At the revPBE+D3 level, Al₄PSb₃ (#25) shows a mean electron mass of 0.22 m_e. At the DFT (PBE) level, Cs₂AgScCl₆ (#123) shows a volume of 31 Å³/atom. According to DFT (PBE), CrCoO₃ (#161) (remark: not the ground state) has a hole mass (harmonic mean over directions) of 3.511 m_e and a largest spin moment on one atom of 2.547 μB. According to DFT (PBEsol), RuGe (#221) (uniaxial [001] strain of +1.2%) has an energy relative to the unstrained cell of 2.121 meV/atom and a uniaxial stress, positive in tension of 4.340 GPa.